Calculated properties

PBEsol ΔSCF on r2SCAN+rVV10 geometries predicts that an N atom (in C9H24N3Zr; bonded to 2 C and Zr; N-C 1.44 to 1.45 Å, N-Zr 2.04 Å) of reacted Zr(NEtMe)4 (split into C9H24N3Zr (on O and Si) and C3H8N (on Si)) on dried amorphous SiO2, with strained, exposed Si and 1.4 free OH per nm² (coverage 0.69 per nm²) (remark: not checked against measurements; one small patch, and a learned potential made the glass; the surface is metastable, as it has a lower form; other products may be lower) has a core-level N 1s binding-energy shift (relative to N bonded to 2 C and Zr in gaseous Zr(NEtMe)4) of 0.24 eV.